## the reaction MoCp2Cl2* → Mo(cyclo[CCHCHCHCH])CpCl2* + H* on Mo(110) precovered with 9.1 CO per nm², 1.75 nm² cell
RPBE//rev-vdW-DF2 results
remark: it binds differently on the clean surface
energy of the transition state less that on the clean surface, both relative to the gas: 2.73 eV

## reaction Ru(C2H5)Cp(CO)2* → Ru(C2H5)Cp(CO)* + CO* on Ru(10-15) precovered with 8.9 CO per nm², 1.69 nm² surface supercell
r²SCAN+rVV10//rev-vdW-DF2 results
remark: the same calculation in rev-vdW-DF2 missed its lab check on clean surfaces' barriers; it binds differently on the clean surface
energy of the transition state less that on the clean surface, both relative to the gas: 1.52 eV

## reaction Rh(Me-amd)(CO)2* → Rh(Me-amd)(CO)* + CO* on Rh(111) precovered with 5.1 C2H5 per nm², 1.57 nm² cell, Me-amd: N,N'-dimethylacetamidinate
optB88-vdW//rev-vdW-DF2 results
remark: the same calculation in rev-vdW-DF2 missed its lab check on clean surfaces' barriers
energy of the transition state less that on the clean surface, both relative to the gas: 1.82 eV

## reaction W(cyclo[CCHCHCHCHCH])* → W* + cyclo[CCHCHCHCHCH]* on Si-terminated tetragonal WSi2(112) precovered with 14.5 Si per nm², 1.24 nm² surface supercell
RPBE//rev-vdW-DF2 results
remark: the search may have missed a lower arrangement of the layer; the clean surface's value is doubtful
energy of the transition state less that on the clean surface, both relative to the gas: 0.00 eV

## splitting of surface-bound N(CH3)2 into adsorbed CH3NCH2 and one hydrogen adatom on the silicon-terminated (110) face of Mo3Si precovered with 14.8 nitrogen atoms per square nanometer, 1.35 nm² surface supercell
r²SCAN+rVV10//rev-vdW-DF2 results
remark: the same calculation in rev-vdW-DF2 missed its lab check on clean surfaces' barriers; the layer has a lower arrangement that the search missed; the surface itself rearranges; counts from the reactant's rearranged layer; may include a further rebuilding of the surface
energy of the transition state less that on the clean surface, both relative to the gas: -1.20 eV

## reaction Cu(Me-amd)* → Cu* + Me-amd* on Al-terminated θ-CuAl2(001) precovered with 6.2 C2H5 per nm², 1.46 nm² cell, Me-amd: N,N'-dimethylacetamidinate
rev-vdW-DF2 results
remark: this method missed its lab check on clean surfaces' barriers; the layer has a lower arrangement that the search missed; the barrier may be far too high, as the path may not begin at the reactant's lowest pose; the saddle has no imaginary mode on a rigid slab; the surface itself rearranges; the clean surface was searched harder than the layer
energy of the transition state less that on the clean surface, both relative to the gas: 2.01 eV

## N(CH3)2 ligand loss, Al(N(CH3)2)3* → Al(N(CH3)2)2* + N(CH3)2*, on the Al/Sc-terminated Al3Sc(111) surface carrying 7.9 preadsorbed Br atoms per nm², 2.03 nm² surface supercell
rev-vdW-DF2 results
remark: this method missed its lab check on clean surfaces' barriers; the surface itself rearranges; the layer rearranges into a higher form than its reference, and a lower one may exist; only an estimate, as no saddle converged; it binds differently on the clean surface
energy of the transition state less that on the clean surface, both relative to the gas: 2.84 eV

## the reaction SiH2Cl2* → SiH2Cl* + Cl* on Ni/Si-terminated NiSi(111) precovered with 8.6 CO per nm², 1.16 nm² cell
rev-vdW-DF2 results
remark: this method missed its lab check on clean surfaces' barriers; the barrier may be too high, as the path starts above the reactants' lowest state; the layer rearranges into a higher form than its reference, and a lower one may exist; the clean surface's value is doubtful; it binds differently on the clean surface
energy of the transition state less that on the clean surface, both relative to the gas: 2.66 eV